We ran DFT (PBEsol) on magnesium at an interstitial site in bixbyite In2O3 (in the q = +2 charge state) and found that its Mg–In distance (2nd to 4th nearest In atoms) is 2.67 Å and its radial force constant kr between Mg and each of the 2nd to 4th closest neighbouring In atoms is 5.4 eV/Å².